Formula & Space group & Theory & Mean density of states in a window of roughly ±0.4 eV centred on E$_F$ [states/eV per atom] \\
\hline
Y$_3$MgPt$_4$Sb$_4$ & P$\bar{4}$3m & HSE06 hybrid DFT & 0.225 \\